Simulation summary

Task: estimate the DD-RSH-CAM result for a tungsten interstitial in 3C-SiC (F-43m).
Answer: nearest-neighbour W–C distance, charge state +4 1.82 Å, nearest-neighbour W–C distance, charge state +3 1.91 Å, nearest-neighbour W–C distance, charge state +2 1.83 Å, nearest-neighbour W–C distance, charge state +1 1.81 Å and nearest-neighbour W–C distance, charge state 0 1.81 Å